DFT results

CuAu-ordered CuInS2 (P-4m2), -0.5% (001) biaxial strain by HSE06 => calculated band gap 1.2 eV [measured: unstrained CuInS2 (chalcopyrite, I-42d): band gap = 1.55 eV (direct)]
Ag2Al2Se2TeS (P1) by SCAN => calculated band gap 1.7 eV
SnZnSe2 (R3m), at the lattice parameters of SnZnS2 by HSE06 => calculated smallest direct gap 1.084 eV
MgSiO3 post-perovskite (Cmcm), under uniaxial strain of +1% in the [010] direction by PET-OMat-S (machine-learned potential) => energy relative to the unstrained cell 0.995 meV/atom, uniaxial stress, positive in tension 3.728 GPa
Zn2WO4 (C2/c) by r²SCAN => calculated band gap 1.4 eV
PtCu2Al2 (Cm) by r²SCAN => mean distance from the Pt site to its 12 nearest neighbours 2.673 Å
ZrHf2S2Se4 (C2/m) by r²SCAN+rVV10 (remark: doubtful) => mean electron mass 0.52 electron masses
AuAlS2 (C2/c), -0.75% (001) biaxial strain by PBEsol+D3 => volume 18 Å³ per atom
Sn2CN4 (Aea2), uniaxial [001] strain of +2.4%, laterally clamped by DD-RSH-CAM => calculated smallest direct gap 3.798 eV
BiAsTe (C2/m), P = 1 GPa by r²SCAN+D3(BJ) => volume 31 Å³ per atom
Nb4Cu (C2/m) by MACE-MPA-0 (machine-learned potential) => bulk modulus 162 GPa
Ni9CdIn2 (P-3m1) by MACE-MPA-0 (machine-learned potential) => energy of formation 0.0 eV per atom